A surface Cu atom (bonded to 2 H and O, and to C of the adsorbate; 0.6 Å below the adsorbate-free surface's top heavy atom) beside reacted ZnEt2 (split into C2H5Zn (on Cu and O) and C2H5O (with O from the slab, with no bond to the surface)) on clean (111) surface of Cu<sub>2</sub>O (coverage = 0.81/nm2) was studied in HSE06 ΔSCF on r²SCAN+rVV10 geometries (remark: its lab check passed, but had no case like this; another termination may be more stable; the surface is metastable, as it has a lower form; includes a rearrangement of the slab; other products may be lower; less sure for a transition metal in a compound), where its core-level Cu 2p3/2 binding-energy shift (relative to the substrate's own line) equals 0.69 eV.